First-principles data

NiAl in Pm-3m, randomly placed W atoms on Al sites, 2.8 per 100 lattice sites, or 6% of the Al sites by r²SCAN on PBEsol geometries => approx. Ni share of PDOS(E_F) 84 %, approx. Al share of PDOS(E_F) 7 %, approx. W share of PDOS(E_F) 10 %
Ni2Al3 in P-3m1, #164, nitrogen atoms randomly occupying nickel lattice sites, defect-to-lattice-site ratio 6.0:100, corresponding to 15% of the nickel positions by r²SCAN on PBEsol geometries (remark: many defects may have changed form on relaxing) => approx. Al share of PDOS(E_F) 18 %, approx. Ni share of PDOS(E_F) 77 %, approx. N share of PDOS(E_F) 4 %
structurally amorphous Ru50Ta50, melt-and-quench method by r²SCAN on PBEsol geometries (remark: a learned potential made the glass) => estimated proportion of the projected density of states (PDOS) at E_F due to Ru 53 %, estimated proportion of the projected density of states (PDOS) at E_F due to Ta 47 %
Al3Sc in Pm-3m, #221, randomly distributed F interstitials, N_defects/N_sites = 12.0/100 by r²SCAN on PBEsol geometries (remark: the interstitials may not be on their most stable site; not fully relaxed) => approx. Sc share of PDOS(E_F) 67 %, approx. Al share of PDOS(E_F) 30 %, approx. F share of PDOS(E_F) 2 %